Computed values

Compound	Symmetry	Theory	Result
Nb3P	I-4	r2SCAN meta-GGA	elastic constant (C11) 287 GPa; elastic constant (C12) 176 GPa; elastic constant (C13) 153 GPa; elastic constant (C33) 312 GPa; elastic constant (C44) 75.9 GPa; elastic constant (C66) 113 GPa
LaY2ScSb4	P2/m	r2SCAN+rVV10	electrons per atom (filled shells, La 5d) 2.1; electrons per atom (filled shells, La 4f) 0.2; band centre from the Fermi level (filled shells, La 4f) -1.46 eV; electrons per atom (filled shells, Y 4d) 2.0; electrons per atom (filled shells, Sc 3d) 1.7; band centre from the Fermi level (filled shells, Sc 3d) -1.90 eV